{"compound": "brüggenite (Ca(IO₃)₂·H₂O)", "method": "DFT-r2SCAN", "field gradient Vzz (Ca) [×10²¹ V/m²]": -1.52, "field gradient's asymmetry (Ca)": 0.71, "quadrupole coupling size (Ca) [MHz]": 1.50, "highest NQR line (Ca) [MHz]": 0.303}
{"compound": "C₇H₄O₃Pb", "space_group": "P2₁/c", "method": "r²SCAN+rVV10", "field gradient Vzz (Pb) [×10²¹ V/m²]": -22.5, "field gradient's asymmetry (Pb)": 0.56}
{"compound": "TmNi₁₀Si₂", "space_group": "P4/nmm", "method": "DFT-r2SCAN", "field gradient Vzz (Si) [×10²¹ V/m²]": -3.07, "field gradient's asymmetry (Si)": 0.60}
{"compound": "Ni₃(O₂)₄", "space_group": "R3̄", "method": "r²SCAN+U", "field gradient Vzz (Ni) [×10²¹ V/m²]": -1.46, "field gradient's asymmetry (Ni)": 0.18, "quadrupole coupling size (Ni) [MHz]": 5.73, "highest NQR line (Ni) [MHz]": 2.88}
{"compound": "TlBaMnBr₅", "space_group": "C2/c", "method": "r²SCAN+U+rVV10", "field gradient Vzz (Mn) [×10²¹ V/m²]": 1.09, "field gradient's asymmetry (Mn)": 0.65, "quadrupole coupling size (Mn) [MHz]": 8.69, "highest NQR line (Mn) [MHz]": 2.43}
{"compound": "Y₅Sb₄S", "space_group": "I4/m", "method": "r²SCAN+rVV10", "field gradient Vzz (Sb) [×10²¹ V/m²]": -0.71, "field gradient's asymmetry (Sb)": 0.09, "quadrupole coupling size (Sb) [MHz]": 9.27, "highest NQR line (Sb) [MHz]": 2.78, "field gradient Vzz (S) [×10²¹ V/m²]": 0.84, "field gradient's asymmetry (S)": 0.00}
{"compound": "YRuIn", "space_group": "P-62m", "method": "DFT-r2SCAN", "field gradient Vzz (Y) [×10²¹ V/m²]": 2.36, "field gradient's asymmetry (Y)": 0.52, "field gradient Vzz (In) [×10²¹ V/m²]": -2.54, "field gradient's asymmetry (In)": 0.45, "quadrupole coupling size (In) [MHz]": 47.5, "highest NQR line (In) [MHz]": 7.78}
{"compound": "ScTaCoRu", "space_group": "P4mm", "method": "DFT-r2SCAN", "field gradient Vzz (Sc) [×10²¹ V/m²]": -0.76, "field gradient's asymmetry (Sc)": 0.00, "quadrupole coupling size (Sc) [MHz]": 4.05, "highest NQR line (Sc) [MHz]": 0.868, "field gradient Vzz (Ta) [×10²¹ V/m²]": 4.95, "field gradient's asymmetry (Ta)": 0.00}
{"compound": "FrZnNiF₆", "space_group": "Imma", "method": "r²SCAN+U", "field gradient Vzz (Ni) [×10²¹ V/m²]": -13.8, "field gradient's asymmetry (Ni)": 0.01, "quadrupole coupling size (Ni) [MHz]": 54.0, "highest NQR line (Ni) [MHz]": 27.0}
{"compound": "Ca₃MgAg₈", "space_group": "R3m", "method": "DFT-r2SCAN", "field gradient Vzz (Mg) [×10²¹ V/m²]": 0.12, "field gradient's asymmetry (Mg)": 0.00, "quadrupole coupling size (Mg) [MHz]": 0.554, "highest NQR line (Mg) [MHz]": 0.166}
{"compound": "La₂Pd₄GeAs₃", "space_group": "P4̄m2", "method": "DFT-r2SCAN", "field gradient Vzz (La) [×10²¹ V/m²]": -2.14, "field gradient's asymmetry (La)": 0.20, "quadrupole coupling size (La) [MHz]": 10.7, "highest NQR line (La) [MHz]": 2.28, "field gradient Vzz (Ge) [×10²¹ V/m²]": -11.1, "field gradient's asymmetry (Ge)": 0.00}
{"compound": "ScRhGa", "space_group": "Pnma", "method": "DFT-r2SCAN", "field gradient Vzz (Ga) [×10²¹ V/m²]": 6.74, "field gradient's asymmetry (Ga)": 0.28, "quadrupole coupling size (Ga) [MHz]": 27.8, "highest NQR line (Ga) [MHz]": 14.1}
{"compound": "Mn₃Ni₄Ga", "space_group": "I4/mmm", "method": "DFT-r2SCAN", "field gradient Vzz (Ni) [×10²¹ V/m²]": -2.64, "field gradient's asymmetry (Ni)": 0.47, "quadrupole coupling size (Ni) [MHz]": 10.4, "highest NQR line (Ni) [MHz]": 5.37, "field gradient Vzz (Ga) [×10²¹ V/m²]": 1.12, "field gradient's asymmetry (Ga)": 0.00}
{"compound": "Y2AuSe", "space_group": "Cmcm", "method": "DFT-r2SCAN", "field gradient Vzz (Se) [×10²¹ V/m²]": 3.48, "field gradient's asymmetry (Se)": 0.38}
{"compound": "TlInGeSe₃", "space_group": "P2₁/m", "method": "r²SCAN+rVV10", "field gradient Vzz (Tl) [×10²¹ V/m²]": -8.79, "field gradient's asymmetry (Tl)": 0.40, "field gradient Vzz (In) [×10²¹ V/m²]": 1.55, "field gradient's asymmetry (In)": 0.04, "quadrupole coupling size (In) [MHz]": 29.0, "highest NQR line (In) [MHz]": 4.83}
{"compound": "K4RhIr3Se8", "space_group": "R-3m", "method": "DFT-r2SCAN", "field gradient Vzz (Rh) [×10²¹ V/m²]": 2.52, "field gradient's asymmetry (Rh)": 0.00}
{"compound": "Cu₂HgI₃Cl", "space_group": "Cm", "method": "r²SCAN+rVV10", "field gradient Vzz (Cu) [×10²¹ V/m²]": -2.13, "field gradient's asymmetry (Cu)": 0.35, "quadrupole coupling size (Cu) [MHz]": 11.3, "highest NQR line (Cu) [MHz]": 5.77, "field gradient Vzz (Cl) [×10²¹ V/m²]": -8.60, "field gradient's asymmetry (Cl)": 0.12}
{"compound": "YCoC₂", "space_group": "Cc", "method": "DFT-r2SCAN", "field gradient Vzz (Y) [×10²¹ V/m²]": -2.07, "field gradient's asymmetry (Y)": 0.65, "field gradient Vzz (Co) [×10²¹ V/m²]": -4.22, "field gradient's asymmetry (Co)": 0.98, "quadrupole coupling size (Co) [MHz]": 42.8, "highest NQR line (Co) [MHz]": 8.23}
{"compound": "Rb₂RaTa₂O₇", "space_group": "I4/mmm", "method": "DFT-r2SCAN", "field gradient Vzz (Ta) [×10²¹ V/m²]": -14.1, "field gradient's asymmetry (Ta)": 0.00, "quadrupole coupling size (Ta) [MHz]": 1084, "highest NQR line (Ta) [MHz]": 232}
{"compound": "RbCu₂I₃", "space_group": "Pnma", "method": "r²SCAN+rVV10", "field gradient Vzz (Rb) [×10²¹ V/m²]": 1.65, "field gradient's asymmetry (Rb)": 0.93, "quadrupole coupling size (Rb) [MHz]": 5.34, "highest NQR line (Rb) [MHz]": 3.03, "field gradient Vzz (Cu) [×10²¹ V/m²]": 1.66, "field gradient's asymmetry (Cu)": 0.75}
{"compound": "LaThN₂", "space_group": "R3̄m", "method": "DFT-r2SCAN", "field gradient Vzz (La) [×10²¹ V/m²]": -6.57, "field gradient's asymmetry (La)": 0.00, "quadrupole coupling size (La) [MHz]": 32.7, "highest NQR line (La) [MHz]": 7.02, "field gradient Vzz (Th) [×10²¹ V/m²]": 19.7, "field gradient's asymmetry (Th)": 0.00}
{"compound": "Ba4NTe2", "space_group": "I4/mmm", "method": "r²SCAN+rVV10", "field gradient Vzz (N) [×10²¹ V/m²]": 1.73, "field gradient's asymmetry (N)": 0.00, "quadrupole coupling size (N) [MHz]": 0.857, "highest NQR line (N) [MHz]": 0.643, "field gradient Vzz (Te) [×10²¹ V/m²]": -7.72, "field gradient's asymmetry (Te)": 0.00}
{"compound": "CuAuBe₄", "space_group": "F4̄3m", "method": "DFT-r2SCAN", "field gradient Vzz (Cu) [×10²¹ V/m²]": 0.00, "field gradient Vzz (Au) [×10²¹ V/m²]": 0.00, "field gradient Vzz (Be) [×10²¹ V/m²]": -0.37, "field gradient's asymmetry (Be)": 0.00, "quadrupole coupling size (Be) [MHz]": 0.479, "highest NQR line (Be) [MHz]": 0.240}
{"compound": "HfNbMoZn", "space_group": "P4mm", "method": "DFT-r2SCAN", "field gradient Vzz (Hf) [×10²¹ V/m²]": 4.12, "field gradient's asymmetry (Hf)": 0.00, "quadrupole coupling size (Hf) [MHz]": 336, "highest NQR line (Hf) [MHz]": 71.9, "field gradient Vzz (Nb) [×10²¹ V/m²]": 3.95, "field gradient's asymmetry (Nb)": 0.00}